Simulation summary

When orthorhombic TlCuInF6 (Imma, #74) is calculated with r²SCAN, the volume is 17.1 Å³ per atom.
We ran r²SCAN on hexagonal MoCrP (P-62m, #189) and found that its relative change in magnetic moment per unit volumetric strain, (dM/M)/(dV/V) is 2.62 and its bulk modulus (K) is 207 GPa.
We ran r²SCAN on hexagonal YbNi2H6 (P6/mmm, #191) and found that its DOS at the Fermi level (SOC included) is 0.58 per eV per atom.
When orthorhombic La4MgAg3 (Pmmm, #47) is calculated with r²SCAN, the ε2^inter(0.5 eV) is 70, the ε2^inter(0.75 eV) is 37, the ε2^inter(1 eV) is 24, the ε2^inter(1.25 eV) is 23, the ε2^inter(1.5 eV) is 20 and the ε2^inter(2 eV) is 13.
We ran r²SCAN on orthorhombic PdSc6S4 (Cmcm, #63) and found that its reflectance at 450 nm is 31 %, its reflectance at 550 nm is 48 %, its reflectance at 633 nm is 56 % and its reflectance at 650 nm is 56 %.
When rhombohedral Cs2Rb2BeSb2 (R-3m, #166) is calculated with r2SCAN with spin–orbit coupling, the valence-band spin-splitting energy is 0.00 meV, the spin-splitting parameter α of the valence band is 0.00 eV Å, the spin-splitting energy ΔE (CB) is 0.00 meV and the k-linear conduction-band spin-splitting coefficient is 0.00 eV Å.
When tetragonal Sc4Rh3Ga (P4/mmm, #123) is calculated with r²SCAN, the density of states at the Fermi level is 0.34 per eV per atom.
We ran r²SCAN on monoclinic Sc2MgAu6 (C2/m, #12) and found that its scandium electric field gradient (Vzz) is -1.02 ×10²¹ V/m², its (Vxx − Vyy)/Vzz at the Sc site is 0.16, its magnitude of the Sc quadrupole coupling constant is 5.45 MHz, its highest-frequency Sc NQR line is 1.17 MHz, its magnesium electric field gradient (Vzz) is -0.36 ×10²¹ V/m² and its (Vxx − Vyy)/Vzz at the Mg site is 0.86.
We ran r2SCAN+rVV10 on trigonal ordered Hf0.2Ti0.8Te2 (P-3m1, #164) and found that its bulk modulus B is 30 GPa.
We ran r²SCAN on the 121Sb Mössbauer spectrum of FePt5Sb (P4/mmm) and found that its antimony isomer shift referenced to InSb is 2.46 mm/s, its Sb quadrupole interaction eQV_zz is 1.92 mm/s, its antimony electric field gradient (Vzz) is -4.38 ×10²¹ V/m² and its (Vxx − Vyy)/Vzz at the Sb site is 0.00.
When monoclinic YAuSi3 (P2/m, #10) is calculated with r²SCAN, the volume is 18.7 Å³ per atom.
When cubic Cs2PbNiBr6 (Fm-3m, #225) is calculated with r2SCAN+U+rVV10 shifted to the HSE06 gap, the refractive index n (λ → ∞) is 2.06, the electronic dielectric constant is 4.22, the refractive index at a wavelength of 589 nm is 2.20, the Vd is 6.9, the direct optical absorption onset E_onset at 1 μm⁻¹ is 2.83 eV and the calculated E_onset − Eg is 0.13 eV.
We ran HSE on rhombohedral Na4PmTb3Te8 (R-3m, #166) (remark: 4f levels left out) and found that its calculated SOC-corrected band gap is 1.43 eV.
When tetragonal BaMgPtGe2 (I-4m2, #119) is calculated with r²SCAN, the unscreened intraband plasma energy is 4.13 eV, the minimum principal-axis bare plasma energy ħω_p,min is 3.83 eV, the lowest plasmon excitation energy is 12.48 eV, the solar absorptance of an opaque sample is 50 %, the T_vis of a 10 nm film is 28 % and the width of the hyperbolic frequency range is 0.00 eV.
We ran r²SCAN on monoclinic La2NSeF (C2/m, #12) and found that its bulk modulus B is 63 GPa.
We ran r²SCAN on orthorhombic Ca2Co2RhIr2B4 (Fmmm, #69) and found that its DOS at the Fermi level (SOC included) is 0.45 per eV per atom and its atomisation energy per atom including spin-orbit effects is 5.62 eV atom⁻¹.